| Crystal | System | Functional | Remark | ¹³⁹La isotropic hyperfine coupling constant [MHz] | ¹³⁹La dipolar hyperfine term A_dip (A∥ = A_iso + 2A_dip) [MHz] |
|---|---|---|---|---|---|
| A-La2O3 | (Al_La + F_O) complex, charge 0, spin 1/2, on the O site with 6 La at a mean 2.73 Å, about C1 symmetry, nucleus: La with 7 O at 2.33 to 2.87 Å, 3.7 Å from the atom with the most spin | DD-PBE0 on HSE06 geometries | the cell is far too small for this state; the isotropic part lacks core polarization | 35.8 | 5.37 |